Computed values

| compound | symmetry | method | mean atoms-in-molecules (AIM) charge on Ti [e] | mean atoms-in-molecules (AIM) charge on Al [e] | mean atoms-in-molecules (AIM) charge on Ge [e] |
|---|---|---|---|---|---|
| Ti5AlGe3 | P6_3/mcm | DFT-r2SCAN | 1.07 | -0.52 | -1.60 |